C on Si's site near the interface of SiO2 on 4H-SiC(11-20), 2.0 Å into the amorphous SiO2 from interface 2, at a site bonded to 1 C + 3 O
functional: r2SCAN
remark: one site in one model; the same calculation in HSE06 missed its lab check
ε(+1/0) − E_VBM, 4H-SiC: 0.79 eV